First-principles data

- BaSr₄Ta₂Nb₂O₁₅ (P3m1): DFT-PBEsol highest zone-centre vibration of the computed cell 877.1 cm⁻¹
- ordered PbTe₀.₂₅Se₀.₇₅ (Pm3̄m): MACE-MPA-0 (machine-learned potential) highest zone-centre vibration of the computed cell 86.16 cm⁻¹, energy of mixing from PbSe and PbTe in the Fm-3m structure 29.99 meV/atom